First-principles data

Task: estimate the HSE06 result for the (100) surface of Ba2MgBi2 [Cmc21] (d_slab = 7.5 Å).
Answer: E_surf 0.65 J m⁻²

Task: estimate the PET-OMat-S (machine-learned potential) result for the (100) surface of rubidium calcium trichloride [P4/mbm] (d_slab = 11.0 Å).
Answer: E_surf 0.23 J m⁻²

Task: estimate the PBEsol result for the (110) surface of CoCu3Al4 [P4/mmm] (6.2 Å film).
Answer: E_surf 1.45 J m⁻²

Q: What does rev-vdW-DF2 give for the (100) surface of In2Al3Sb5 [Imm2] (d_slab = 8.9 Å) (remark: doubtful: it includes the strain energy of another functional's geometry)?
A: The E_surf is 0.59 J m⁻².

Task: estimate the r2SCAN result for the (10-10) surface of Sc3IrGa2Al3 [P-62m] (23.0 Å film).
Answer: E_surf 1.75 J m⁻²

Task: estimate the PBEsol result for the (100) surface of CoNiSi2 [P21] (d_slab = 13.2 Å).
Answer: E_surf 2.18 J m⁻²

Task: estimate the PBEsol result for the (001) surface of TiPt [Pnma] (d_slab = 10.9 Å).
Answer: E_surf 2.19 J m⁻²

Q: What does PBEsol give for the (100) surface of Ti3CN2 [P4/nmm] (d_slab = 9.0 Å)?
A: The E_surf is 3.34 J m⁻².

Task: estimate the BLYP result for the (11-20) surface of AuCu5Sn6 [P-31m] (10.8 Å film) (remark: doubtful: it includes the strain energy of another functional's geometry).
Answer: E_surf 0.58 J m⁻²

Task: estimate the r2SCAN result for the (100) surface of CaZrV2O8 [I-4m2] (d_slab = 7.0 Å).
Answer: E_surf 0.52 J m⁻²

Q: What does HSE06 give for the (110) surface of TiAgZnIn [P4mm] (d_slab = 8.4 Å) (remark: doubtful: it includes the strain energy of another functional's geometry)?
A: The E_surf is 1.21 J m⁻².

Q: What does SG4 give for the (100) surface of TaPt2Ni [Pmmn] (4.4 Å film) (remark: doubtful: it includes the strain energy of another functional's geometry)?
A: The E_surf is 2.39 J m⁻².

Q: What does LDA give for the (110) surface of L10 CoNi (d_slab = 8.6 Å) (remark: doubtful: it includes the strain energy of another functional's geometry)?
A: The E_surf is 3.05 J m⁻².

Task: estimate the HISS result for the (100) surface of RbCuO2 [Cmcm] (d_slab = 4.9 Å) (remark: doubtful: it includes the strain energy of another functional's geometry).
Answer: E_surf 0.17 J m⁻²

Q: What does PET-MAD-S 1.6 (machine-learned potential) give for the (100) surface of Mo3Al8 [C2/m] (d_slab = 9.0 Å)?
A: The E_surf is 2.42 J m⁻².

Task: estimate the r2SCAN+D3(BJ) result for the (10-10) surface of GaAl5 [P-3m1] (9.9 Å film) (remark: doubtful: it includes the strain energy of another functional's geometry).
Answer: E_surf 1.21 J m⁻²

Q: What does r2SCAN give for the (100) surface of Mg2LaInSi [I4mm] (d_slab = 4.4 Å)?
A: The E_surf is 0.98 J m⁻².

Task: estimate the PBEsol result for the (110) surface of Cu2HgGeS2Se2 [Fmm2] (11.2 Å film).
Answer: E_surf 0.56 J m⁻²

Q: What does HSE06 give for the (110) surface of RhPt5 [P4/mmm] (d_slab = 5.8 Å) (remark: doubtful: it includes the strain energy of another functional's geometry)?
A: The E_surf is 2.09 J m⁻².

Task: estimate the PET-OMat-S (machine-learned potential) result for the (100) surface of RuAl3 [P42/mnm] (d_slab = 9.7 Å).
Answer: E_surf 2.05 J m⁻²

Task: estimate the r2SCAN+SOC result for the (11-20) surface of VTa2NbC4 [R3m] (7.7 Å film) (remark: doubtful: it includes the strain energy of another functional's geometry).
Answer: E_surf 3.33 J m⁻²

Q: What does LDA give for the (111) surface of Cu2P [Fm-3m] (d_slab = 6.2 Å) (remark: doubtful: it includes the strain energy of another functional's geometry)?
A: The E_surf is 1.02 J m⁻².

Task: estimate the HISS result for the (0001) surface of Ti6Bi2N [P-3m1] (4.8 Å film) (remark: doubtful: it includes the strain energy of another functional's geometry).
Answer: E_surf 1.58 J m⁻²

Q: What does r2SCAN give for the (001) surface of ScSe2 [C2/m] (5.2 Å film)?
A: The E_surf is 0.24 J m⁻².

Q: What does SCAN+rVV10 give for the (001) surface of barium indium oxide [C2/m] (d_slab = 11.9 Å) (remark: doubtful: it includes the strain energy of another functional's geometry)?
A: The E_surf is 1.21 J m⁻².

Q: What does LDA give for the (110) surface of Co2Pt2NiAl [P4mm] (d_slab = 5.7 Å) (remark: doubtful: it includes the strain energy of another functional's geometry)?
A: The E_surf is 2.87 J m⁻².

Task: estimate the rMS-RPBEl result for the (001) surface of AuHf [P4/nmm] (d_slab = 18.8 Å) (remark: doubtful: it includes the strain energy of another functional's geometry).
Answer: E_surf 2.35 J m⁻²

Task: estimate the r2SCAN result for the (10-10) surface of Ti6BP2 [P-62m] (d_slab = 22.6 Å).
Answer: E_surf 2.40 J m⁻²

Task: estimate the HSE06 result for the (100) surface of TiIrAu [C2/m] (d_slab = 17.4 Å) (remark: doubtful: it includes the strain energy of another functional's geometry).
Answer: E_surf 2.01 J m⁻²

Task: estimate the r2SCAN result for the (11-20) surface of CdSn2As2 [R-3m] (d_slab = 6.1 Å).
Answer: E_surf 0.58 J m⁻²

Task: estimate the PBEsol result for the (100) surface of BaSrMgAs2 [Cmc21] (d_slab = 9.0 Å).
Answer: E_surf 0.87 J m⁻²

Task: estimate the SevenNet-0 (machine-learned potential) result for the (100) surface of Sr2MgZnBi4 [I-4m2] (d_slab = 6.8 Å).
Answer: E_surf 0.38 J m⁻²